First-principles data

Q: What does DD-r²SCANH give for Li2MgGeTe4 (I-4, no. 82)?
A: The calculated largest energy gap near the Fermi level is 2.279 eV and the calculated energy of the lowest unoccupied state relative to the highest occupied state is 2.279 eV.

Q: What does DFT-LDA give for antimony incorporated on the tellurium sublattice (site 1 of 5) in Mg2Cd2ZnTe5 (Cm, no. 8) (1-in-15 replacement) (remark: doubtful: the moment doesn't fit the electron count, so bands are partly filled on this k-mesh)?
A: The calculated largest energy gap near the Fermi level is 0.666 eV and the calculated energy of the lowest unoccupied state relative to the highest occupied state is 0.000 eV.

Task: estimate the r²SCAN-L result for indium incorporated on the germanium sublattice (3-fold site) in Hf2Ge3SiN8 (Cm, no. 8) (1-in-6 replacement).
Answer: calculated largest energy gap near the Fermi level 1.637 eV and calculated energy of the lowest unoccupied state relative to the highest occupied state 0.000 eV

Task: estimate the mBEEF result for beryllium incorporated on the aluminum sublattice (site 2 of 2) in calcium monoaluminate (P21/m, no. 11) (1-in-8 replacement).
Answer: calculated largest energy gap near the Fermi level 6.095 eV and calculated energy of the lowest unoccupied state relative to the highest occupied state 0.000 eV

Task: estimate the DD-r²SCANH result for Fr3Cu3As2 (R-3m, no. 166).
Answer: calculated largest energy gap near the Fermi level 2.249 eV and calculated energy of the lowest unoccupied state relative to the highest occupied state 2.249 eV

Task: estimate the PBEsol+D3 result for a neutral selenium antisite on the sulfur site (site 2 of 5) in Cd2Zn6S5Se3 (P3m1, no. 156) (48-atom supercell).
Answer: calculated largest energy gap near the Fermi level 0.896 eV and calculated energy of the lowest unoccupied state relative to the highest occupied state 0.896 eV

Q: What does DFT (PBEsol) give for a neutral indium interstitial in InGa3Al2P6 (C2, no. 5) (36-atom supercell)?
A: The calculated largest energy gap near the Fermi level is 0.965 eV and the calculated energy of the lowest unoccupied state relative to the highest occupied state is 0.000 eV.

Task: estimate the r2SCAN meta-GGA result for silver incorporated on the platinum sublattice in LiLaPtSn (F-43m, no. 216) (1-in-8 replacement).
Answer: calculated largest energy gap near the Fermi level 0.589 eV and calculated energy of the lowest unoccupied state relative to the highest occupied state 0.000 eV

Task: estimate the HISS result for zinc-blende GaN (F-43m).
Answer: calculated largest energy gap near the Fermi level 3.858 eV and calculated energy of the lowest unoccupied state relative to the highest occupied state 3.858 eV
In experiments on it, the band gap is 3.3 eV (zincblende, 0 K).

Q: What does HSE06 hybrid DFT give for Al6AsSb5 (Cm, no. 8)?
A: The calculated largest energy gap near the Fermi level is 1.541 eV and the calculated energy of the lowest unoccupied state relative to the highest occupied state is 1.541 eV.

Task: estimate the r²SCAN+D4 result for AgNCO (P21/m, no. 11).
Answer: calculated largest energy gap near the Fermi level 2.334 eV and calculated energy of the lowest unoccupied state relative to the highest occupied state 2.334 eV

Task: estimate the OFR2 result for gallium incorporated on the indium sublattice (site 2 of 2) in In2Al5As5Sb2 (Cm, no. 8) (1-in-6 replacement).
Answer: calculated largest energy gap near the Fermi level 0.587 eV and calculated energy of the lowest unoccupied state relative to the highest occupied state 0.587 eV